DFT results

1. Cu(100)–monolayer Sb2Te3 interface: r2SCAN+rVV10 W_ad (unrelaxed) 1.244 J/m2, interfacial spacing 2.293 Å, work function Φ of the contact 4.655 eV, VL shift on addition of the two-dimensional layer -0.351 eV
2. SnSe(010) [Cmcm]/BAsO4(100) [I-4]: r2SCAN+rVV10 work of separation 0.20 J/m2, minimum interfacial distance 2.67 Å, interface dipole potential step ΔV -0.42 eV
3. InSb/In0.875Ga0.125Sb on In0.875Ga0.125Sb(001): HSE06 + SOC barrier height for electrons going from the first layer to the second layer -0.073 eV, barrier height for holes going from the first layer to the second layer 0.021 eV, theoretical energy gap of the first layer 0.103 eV, theoretical energy gap of the second layer 0.051 eV
4. LaPb3 on O-terminated diamond(111): r2SCAN with HSE06 band edges (remark: this method failed its lab check) n-type Schottky barrier 4.16 eV, p-type Schottky barrier 1.13 eV
5. Si2N2O(010) [Cmc21] covered by V2AlC(0001) [P63/mmc]: r2SCAN+rVV10 with HSE06 band edges (remark: this method failed a lab check: a barrier's change between two metals on one substrate) n-type Schottky barrier 3.62 eV, p-type Schottky barrier 3.03 eV
6. Al(001) contact on Ge(001) with interfacial Ge replaced by N, 1.55×10¹⁴ per cm²: r2SCAN (remark: another sort of site lies lower; an idealized interface; this method failed its lab check) energy difference ΔE for Ge-site substitution in bulk-like Ge, measured from the main interface site 2.79 eV, relative energy ΔE (Ge site, Ge atomic layer 6, main interface site = 0) 2.71 eV, energy for Ge-site substitution in the third atomic layer of Ge with respect to the main interfacial site 2.29 eV, energy change on moving the impurity from the main interface site to a substitutional site in the first germanium atomic layer 0.00 eV, interfacial interstitial energy relative to the main interface site -0.82 eV, energy of an interstitial in bulk Al relative to the main interface site -0.61 eV
7. PtIn2(111) [Fm-3m]/InSe(0001) [R3m]: r2SCAN+rVV10 (remark: this method failed a lab check: work of separation) work of separation 0.40 J/m2
8. Ga2AsP(100) [P-4m2] [zincblende (110)]/InGaP2(100) [P-4m2] [zincblende (110)] junction: r2SCAN+rVV10 (remark: not checked against measurements) barrier height for holes going from the film to the substrate 0.14 eV, barrier height for electrons going from the substrate to the film 0.14 eV